{"compound": "Bi₃Sn₂Ag", "space_group": "Cc", "method": "mTASK", "density of states within about 0.4 eV of the Fermi level [states/eV per atom]": 0.130}
{"compound": "NiRhZn₄", "space_group": "I4/mmm", "method": "DFT-PBEsol", "resistivity times mean free path, ρλ (mean over directions) [10⁻¹⁶ Ω m²]": 10.89, "resistivity times mean free path, ρλ (in the basal plane) [10⁻¹⁶ Ω m²]": 9.229, "resistivity times mean free path, ρλ (along c) [10⁻¹⁶ Ω m²]": 17.04, "Poisson's ratio (Hill average)": 0.310}
{"compound": "Au₂ThRb₂S₄", "space_group": "C2/m", "method": "DFT-r2SCAN", "density [g/cm³]": 6.353, "mean distance to the nearest neighbour [Å]": 2.725, "lattice constant a [Å]": 15.50, "lattice constant b [Å]": 4.206, "lattice constant c [Å]": 7.898, "β of the conventional cell [°]": 110.1}
{"compound": "InScCO", "space_group": "R3̄m", "method": "MACE-MPA-0 (machine-learned potential)", "remark": "without LO-TO splitting", "top optical phonon [cm-1]": 545}
{"compound": "L10 AuCu", "space_group": "P4/mmm", "system": "+2% uniaxial strain along [110], other dimensions held", "method": "PET-OMat-S (machine-learned potential)", "energy relative to the unstrained cell [meV/atom]": 3.214, "uniaxial stress, positive in tension [GPa]": 3.372}
{"compound": "PtIr₃Mo₄", "space_group": "Cmm2", "method": "optPBE-vdW", "density of states within about 0.2 eV of the Fermi level [states/eV per atom]": 0.598}
{"compound": "AgGaS₂ (AGS)", "space_group": "Cc", "method": "DFT-PBEsol", "remark": "doubtful: it relaxed to a cell whose proportions differ from the given one's by over 8%", "bulk modulus [GPa]": 72, "experiment": "AgGaS2 (I-42d): bulk modulus = 60 GPa (isothermal, static compression)"}
{"compound": "Rb2PdF3Cl", "space_group": "Amm2", "method": "mBEEF", "calculated smallest direct gap [eV]": 2.163}
{"compound": "Sn5GeSi3C", "space_group": "Cm", "method": "optB88-vdW", "density of states within about 0.2 eV of the Fermi level [states/eV per atom]": 0.054}
{"compound": "Pt₃TeS₂Se₃", "space_group": "Cm", "method": "r²SCAN+D3(BJ)", "lowest optical phonon at the zone centre (negative if imaginary) [cm⁻¹]": 68.04}
{"compound": "Al₂Cs₂As₂S", "space_group": "C2/m", "system": "4 GPa", "method": "DFT-HSE06", "longest distance from As to its first shell of neighbours [Å]": 2.478, "change in volume [%]": -10.62}
{"compound": "ScCaCsF₆", "space_group": "P6̄", "method": "DFT-HSE06", "remark": "without LO-TO splitting", "top optical phonon [cm-1]": 446}
{"compound": "YClBr₂", "space_group": "C2/m", "system": "under biaxial strain of +2.25% in the (001) plane", "method": "r²SCAN+D3(BJ)", "energy relative to the unstrained cell [meV/atom]": 4.029, "mean in-plane stress, positive in tension [GPa]": 0.823}
{"compound": "Pb₂Si", "space_group": "P3m1", "method": "PET-MAD-S 1.6 (machine-learned potential)", "volume [Å³/atom]": 33.9}
{"compound": "GaInCu₂S₄", "space_group": "I4̄", "system": "shear strain of +5.4% between the [001] and [110] directions", "method": "DFT-PBEsol", "calculated smallest direct gap [eV]": 0.321}
{"compound": "Cu₃AsS₄", "space_group": "P4̄3m", "system": "under biaxial strain of +2% in the (111) plane", "method": "PET-MAD-S 1.6 (machine-learned potential)", "remark": "without LO-TO splitting", "top optical phonon [cm-1]": 311}
{"compound": "ZnCdSn2P3As", "space_group": "P1", "system": "-1% biaxial strain in the (001) plane", "method": "DFT-r2SCAN", "lowest optical phonon at the zone centre (negative if imaginary) [cm⁻¹]": 64.89}
{"compound": "ZnBeTe₂", "space_group": "R3m", "system": "under biaxial strain of +4.5% in the (0001) plane", "method": "PET-OMAD-S (machine-learned potential)", "mean lattice thermal conductivity at 300 K [W/(m K)]": 15.25, "lattice thermal conductivity across the c axis at 300 K [W/(m K)]": 15.38, "lattice thermal conductivity along the c axis at 300 K [W/(m K)]": 14.99, "mean lattice thermal conductivity at 300 K with a single isotope of each element [W/(m K)]": 16.11}
{"compound": "BeAgAs", "space_group": "P6₃/mmc", "method": "DFT (LDA)", "calculated band gap [eV]": 0.00}
{"compound": "Rb2GeF4Br2", "space_group": "I4/mmm", "system": "+2.25% biaxial strain in the (100) plane", "method": "DFT-PBEsol", "energy relative to the unstrained cell [meV/atom]": 2.201, "mean in-plane stress, positive in tension [GPa]": 0.611}
{"compound": "CsGaSe2", "space_group": "C2/c", "system": "at 0.5 GPa", "method": "MGGAC", "calculated band gap [eV]": 3.55}
{"compound": "Ge₇Si₃", "space_group": "R3m", "system": "under biaxial strain of +1.6% in the (112̄0) plane", "method": "MACE-MPA-0 (machine-learned potential)", "energy relative to the unstrained cell [meV/atom]": 5.449, "mean in-plane stress, positive in tension [GPa]": 2.376}
{"compound": "SnHfSi₂CGe₃", "space_group": "Cm", "method": "DFT-PBEsol", "volume [Å³/atom]": 19.6}
{"compound": "Co₂YMg₂", "space_group": "I4/mmm", "method": "AM05", "density of states within about 0.2 eV of the Fermi level [states/eV per atom]": 1.108, "spin polarisation near the Fermi level [%]": -51.50, "largest spin moment on one atom [μB]": 0.309}
{"compound": "ScCd₂Ge", "space_group": "P4/mmm", "method": "MS0", "calculated band gap [eV]": 0.00}
{"compound": "TlSr₂RbI₆", "space_group": "R3", "method": "DFT-PBEsol", "energy of formation [eV/atom]": -1.61}
{"compound": "Ni₂Nb₃Ta", "space_group": "Fmm2", "method": "SevenNet-l3i5 (machine-learned potential)", "bulk modulus [GPa]": 206}
{"compound": "LaAu2Cd2", "space_group": "Fmmm", "method": "DFT-PBEsol", "volume [Å³/atom]": 22.7}
{"compound": "W₄VZr", "space_group": "F4̄3m", "method": "DFT-PBEsol", "lowest optical phonon at the zone centre (negative if imaginary) [cm⁻¹]": 115.8, "electron-phonon coupling constant λ": 0.361, "electrons' mean free path at 300 K [nm]": 6.718}
{"compound": "β-PbO2", "space_group": "P42/mnm", "system": "+2.4% biaxial strain in the (100) plane, other dimensions held", "method": "vdW-DF3-opt1", "energy relative to the unstrained cell [meV/atom]": 14.44, "mean in-plane stress, positive in tension [GPa]": 6.554}
{"compound": "NiNbSi", "space_group": "P4/nmm", "method": "DFT-r2SCAN", "volume [Å³/atom]": 13.5}
{"compound": "SnPb₅S₂Te₄", "space_group": "Pm", "method": "DFT-r2SCAN", "lattice constant a [Å]": 7.716, "lattice constant b [Å]": 4.479, "lattice constant c [Å]": 11.13, "density [g/cm³]": 7.465, "mean distance to the nearest neighbour [Å]": 2.976, "β of the conventional cell [°]": 90.56}